rev-vdW-DF2 predicts that dissociation of adsorbed SiH2Cl2 into SiHCl2* and H* on Si-terminated Mo3Si(110) bearing 3.0 CO per nm² (supercell area of 1.35 nm²) has a Si-H distance in the transition state (breaking bond) of 2.23 Å, a magnitude of the transition state's imaginary frequency (rigid slab) of 476 cm-1, a net Bader charge on the adsorbate in the transition state of -0.57 e and a zero-point correction to the forward barrier of -0.07 eV.

rev-vdW-DF2 predicts that the decomposition of SiHF* into SiF* and H* over Ni/Si-terminated NiSi(010) (lattice constants ordered b < a < c) has a Si-H distance in the transition state (breaking bond) of 2.50 Å, a magnitude of the transition state's imaginary frequency (rigid slab) of 318 cm-1, a net Bader charge on the adsorbate in the transition state of 0.05 e and a zero-point correction to the forward barrier of -0.07 eV.

rev-vdW-DF2 gives the decomposition of SiHCl3* to SiCl3* + H* over silicon-terminated NbSi2(10-12) with preadsorbed chlorine (9.1 atoms/nm²) (supercell area of 1.53 nm²) (remark: the layer has a lower arrangement that the search missed; the surface itself rearranges; counts from the reactant's rearranged layer; the top may be too high, as its layer is in a higher form than the reactant's; the search may have missed a lower arrangement of the layer; may include a further rebuilding of the surface) a Si-H distance in the transition state (breaking bond) of 2.00 Å, a magnitude of the transition state's imaginary frequency (rigid slab) of 861 cm-1, a net Bader charge on the adsorbate in the transition state of -0.43 e and a zero-point correction to the forward barrier of -0.09 eV.

rev-vdW-DF2 predicts that SiHC(CH3)(NCH3)2* dissociation to SiC(CH3)(NCH3)2* + H* at the (0001) surface of cobalt has a Si-H distance in the transition state (breaking bond) of 1.92 Å, a magnitude of the transition state's imaginary frequency (rigid slab) of 481 cm-1, a net Bader charge on the adsorbate in the transition state of -0.61 e and a zero-point correction to the forward barrier of -0.04 eV.

rev-vdW-DF2 gives the decomposition of SiH4* to SiH3* + H* over silicon-terminated NiSi2(111) with preadsorbed chlorine (7.8 atoms/nm²) (supercell area of 1.15 nm²) (remark: the surface itself rearranges; the layer rearranges into a higher form than its reference, and a lower one may exist) a Si-H distance in the transition state (breaking bond) of 1.81 Å, a magnitude of the transition state's imaginary frequency (rigid slab) of 718 cm-1, a net Bader charge on the adsorbate in the transition state of -0.10 e and a zero-point correction to the forward barrier of -0.05 eV.

rev-vdW-DF2 gives formation of cyclo[CH(SiH)CHCHCHCH]* and H* from cyclo[CH(SiH2)CHCHCHCH]* on the Ti5Si3(0001) facet with Si/Ti termination (remark: the program warned about an electronic state; the barrier may be too low, as DFT didn't follow the whole path) a Si-H distance in the transition state (breaking bond) of 2.56 Å, a magnitude of the transition state's imaginary frequency (rigid slab) of 539 cm-1, a net Bader charge on the adsorbate in the transition state of -0.99 e and a zero-point correction to the forward barrier of -0.09 eV.

rev-vdW-DF2 predicts that the reaction SiH4* + Cl* → SiH3* + HCl* on Ru(0001) precovered with 5.9 Cl per nm² (supercell area of 1.02 nm²) has a Si-H distance in the transition state (breaking bond) of 3.31 Å, a H-Cl distance in the transition state (forming bond) of 1.31 Å, a magnitude of the transition state's imaginary frequency (rigid slab) of 249 cm-1 and a net Bader charge on the adsorbate in the transition state of 0.26 e.